SiO2 (amorphous, low density), reaction Si-O + H2O → Si-OH + H-O of one molecule with one Si-O bond, single typical site: bond length 1.61 Å, Si under attack with 4 O neighbors, departing O with 2 Si neighbors and a bond angle of 146°
functional: transition-state theory on r²SCAN+rVV10
remark: not checked against measurements; the glass is a bond-switching model; may be several orders of magnitude too high; no tunnelling or back reaction
log10 of the rate constant in s⁻¹ (once the molecule is beside the bond, 25 °C): -15.0
log10 of the rate per bond in s⁻¹ (in equilibrium with the gas at 1 bar, 25 °C): -15.3

AlF3 adsorbate on Mo(110)
functional: rev-vdW-DF2
shortest bond from adsorbate Al to surface Mo: 2.76 Å
shortest bond from adsorbate F to surface Mo: 2.24 Å
longest Al-F bond length within the adsorbate: 1.77 Å

gas-phase dissociation AlMe(OAc) → AlMe + OAc
functional: B2GP-PLYP-D3(BJ)//ωB97X-D3(BJ)
remark: not checked against measurements
bond dissociation energy at 0 K: 4.19 eV

wurtzite ZnS containing 8.33 at.% magnesium relative to total cations, cell and ions relaxed to zero stress, single Zn44Mg4S48 SQS cell
functional: r²SCAN
remark: not checked against measurements
longitudinal sound speed along c at open circuit: 6.08 km/s

adsorbate-free Cu(111), surface Cu atom (bonded to 9 Cu, and to C of the adsorbate; 0.2 Å above the adsorbate-free surface's top heavy atom; one of 2 alike) beside intact adsorbed hexafluorobutadiene, coverage 1.14 × 10¹⁴ cm⁻²
functional: PBEsol ΔSCF on r²SCAN+rVV10 geometries
remark: its lab check passed, but had no case like this
core-level Cu 2p3/2 binding energy (from the Fermi level, calibrated to one measured line): 932.85 eV
core-level Cu 2p3/2 binding-energy shift (relative to the substrate's own line): 0.04 eV

MoH(O)2F···SiH3SiH2F product complex formed by gas-phase ligand exchange between MoO2F2 and Si2H6, total electron spin 0
functional: ωB97X-D3(BJ)
Mo-F distance (bond that the reaction breaks): 2.50 Å
Mo-F Mayer bond order (bond that the reaction breaks): 0.14
Si-H distance (bond that the reaction breaks): 3.81 Å
Si-H Mayer bond order (bond that the reaction breaks): 0.00
Mo-H distance (bond that the reaction forms): 1.70 Å
Mo-H Mayer bond order (bond that the reaction forms): 0.95

CH3CH2OH + F → CH3CH2O + HF reaction with all species adsorbed on W(110)
functional: harmonic transition-state theory on optB88-vdW//rev-vdW-DF2
remark: the same calculation in rev-vdW-DF2 missed its lab check on barriers
log10 of the backward rate constant in s⁻¹ (300 °C, per site at unit coverages): 10.4

hexagonal GaN, point defect Cr_Ga, total magnetic moment 3 μB for q = 0 and 4 μB for q = -1
functional: r²SCAN
remark: one charge would lose its carrier to a band; such values missed their lab check
relaxation energy (charge 0, from the geometry of charge -1): 0.60 eV
Huang Rhys factor (charge 0, from the geometry of charge -1): 10
effective phonon energy (charge 0, along the 0/-1 configuration coordinate): 52 meV
relaxation energy (charge -1, from the geometry of charge 0): 0.49 eV
Huang Rhys factor (charge -1, from the geometry of charge 0): 9.0
effective phonon energy (charge -1, along the 0/-1 configuration coordinate): 47 meV